| compound | space group | case | method | remark | total spin moment per cell [μ_B] | largest local spin magnetic moment μ$_{spin}$ [μ_B] |
|---|---|---|---|---|---|---|
| A-type Y2O3 | P-3m1 | H substituting for O (6-fold site), 5.56% H | OFR2 | doubtful | 0.001 | 0.001 |